Computed values

## BiC$_{2}$SSc$_{4}$ (P$\bar{6}$m2, No. 187)
r²SCAN results
L* (CIELAB colour): 71
redness (a*): -1
b* value: 1
C* value in CIELAB color space: 2

## CaPd$_{2}$Sn$_{4}$Sr (Amm2, No. 38)
r²SCAN results
L* (CIELAB colour): 75
redness (a*): 0.00
b* value: -2
C* value in CIELAB color space: 2

## CaSc$_{3}$Se$_{4}$ (P4/mmm, No. 123)
r²SCAN results
L* (CIELAB colour): 46
redness (a*): 43
b* value: 14
C* value in CIELAB color space: 45

## BCo$_{2}$SiY (I4mm, No. 107)
r²SCAN results
L* (CIELAB colour): 73
redness (a*): 5
b* value: 4
C* value in CIELAB color space: 6

## Ca$_{3}$InZn$_{8}$ (R3m, No. 160)
r²SCAN results
L* (CIELAB colour): 91
redness (a*): -1
b* value: 0.00
C* value in CIELAB color space: 1

## triiron tetraselenide (C2/m, No. 12)
r²SCAN results
L* (CIELAB colour): 72
redness (a*): -1
b* value: 8
C* value in CIELAB color space: 9

## BaMgAu2 (Pnma)
r²SCAN results
L* (CIELAB colour): 80
redness (a*): 6
b* value: 6
C* value in CIELAB color space: 8

## Au$_{2}$In$_{9}$La$_{3}$ (Immm, No. 71)
r²SCAN results
L* (CIELAB colour): 82
redness (a*): 1
b* value: 1
C* value in CIELAB color space: 1

## VMnRu4Si2 (R-3m)
r²SCAN results
L* (CIELAB colour): 80
redness (a*): -1
b* value: -2
C* value in CIELAB color space: 2

## GaInOY$_{4}$ (Cmcm, No. 63)
r²SCAN results
L* (CIELAB colour): 74
redness (a*): 4
b* value: 5
C* value in CIELAB color space: 6

## InLa$_{2}$Si$_{2}$ (Pbam, No. 55)
r²SCAN results
L* (CIELAB colour): 79
redness (a*): -1
b* value: 5
C* value in CIELAB color space: 5

## Cu$_{3}$MgZr (Cmcm, No. 63)
r²SCAN results
L* (CIELAB colour): 84
redness (a*): 2
b* value: 0.00
C* value in CIELAB color space: 2

## Y3Rh2Si3 (Cmcm)
r²SCAN results
L* (CIELAB colour): 72
redness (a*): 1
b* value: 3
C* value in CIELAB color space: 3

## Mn$_{4}$TaZn (F$\bar{4}$3m, No. 216)
r²SCAN results
L* (CIELAB colour): 83
redness (a*): 1
b* value: 5
C* value in CIELAB color space: 5

## NbRh$_{3}$ (Pm$\bar{3}$m, No. 221)
r²SCAN results
L* (CIELAB colour): 83
redness (a*): 2
b* value: -4
C* value in CIELAB color space: 5

## As$_{3}$IrNi$_{4}$Y$_{2}$ (P$\bar{4}$m2, No. 115)
r²SCAN results
L* (CIELAB colour): 76
redness (a*): 0.00
b* value: 3
C* value in CIELAB color space: 3